Crystal & Symmetry & System & Functional & DOS within ~0.4 eV of E$_{F}$ [states/eV per atom] \\
\hline
beta-Ti3Au & Pm-3n & - & rSCAN & 1.005 \\
MoPtO$_{4}$ & Cmmm, orthorhombic & neutral molybdenum-site vacancy (VMo), cell size N$_{atoms}$ = 24 & GGA-PBEsol & 0.436 \\